Compound	Space group	Case	Theory	Remark	Result
GeSi2O6	C2	Ga substituting for Si, 1 in 8	DFT (r2SCAN)	-	net magnetic moment of the simulation cell (spin only) 1 Bohr magnetons; max. atomic spin moment ms 0.166 Bohr magnetons
SiO2	-	(001)-oriented slab, ~9 Å thick	DFT (r2SCAN)	-	calculated electronic band gap 4.08 eV
Ti3HfO8	No. 3	neutral titanium vacancy (V(Ti)) (site 3 of 3), supercell size: 24 atoms	DFT-PBEsol	-	mean outward NN displacement Δr around the defect 0.161 angstrom; largest host-atom relaxation distance 0.287 angstrom
C40 TaGe2	-	(0001) surface, 6.7 Å thick film	DFT-PBEsol	-	DOS near EF (about ±0.2 eV) 0.939 states/eV per atom
GaAl3Sr	No. 119	-	PBEsol+D3(BJ)	-	calculated electronic band gap 0.00 eV
Ge2N2O	No. 36	-	HSE06@PBE	-	calculated max. energy gap near EF 4.265 eV; calculated HOMO-LUMO gap 4.265 eV
ilmenite TiMgO3	-	(0001) surface, 4.6 Å thick film	DFT-PBEsol	-	surface energy γ 1.16 J/m²
rocksalt SnTe	-	neutral tin-on-tellurium antisite defect (Sn(Te)), 32-atom supercell, Te-rich conditions	DFT-PBE	doubtful: it includes the strain energy of another functional's geometry	energy of formation 1.78 eV
RuMo	No. 187	(11-20) surface, 6.9 Å thick film	DFT-PBE	-	electron work function 4.12 eV
MoTiSi2	No. 187	-	DFT-PBEsol	-	elastic stiffness constant C13 148.8 GPa; elastic stiffness constant C33 340.0 GPa; elastic stiffness constant C44 142.5 GPa; Hill-averaged Poisson ratio 0.282; longitudinal wave velocity of the polycrystalline aggregate 7.155 km s⁻¹; transverse elastic wave velocity in the polycrystal 3.940 km s⁻¹
ZnCd2S3	No. 5	(100) surface, 12.0 Å thick film	DFT (r2SCAN)	-	surface energy γ 0.48 J/m²
AuCuSn8	C222	(010) surface, 5.8 Å film	DFT-PBEsol	-	DOS near EF (about ±0.2 eV) 0.446 states/eV per atom
AlBN2	No. 156	neutral boron-on-nitrogen antisite defect (B(N)) (next to 1 Al and 3 B), 36-site supercell, all Δμ = 0 relative to the elemental phases	PET-OMat-S+D3(BJ) (machine-learned potential)	-	energy of formation 5.00 eV
alpha-PbO2-type SnO2	No. 60	(001) surface, 10.5 Å thick film	DFT (LDA)	-	surface energy γ 1.84 J/m²
Pt2Mo-type Ni2V	-	(100) surface, 3.7 Å thick film	DFT-PBE	-	electron work function 4.10 eV
BiAu2In	No. 187	-	optB88-vdW	-	K0 71 GPa